Computed values

Task: estimate the PBEsol on HSE06 geometries result for a Re interstitial in elemental silicon-I (charge 0, spin 1/2, about D2 symmetry, nucleus: Si with 4 Si at 2.35 to 2.36 Å, 4.5 Å from the atom with the most spin, mean of 4 alike, the higher in isotropic coupling's size of 2 such) (remark: not a gapped ground state in this method; sensitive to the k-mesh; the isotropic part lacks core polarization).
Answer: isotropic hyperfine constant a(²⁹Si) -17.1 MHz and anisotropic part b of the silicon-29 hyperfine interaction (where A∥ = a + 2b) -0.36 MHz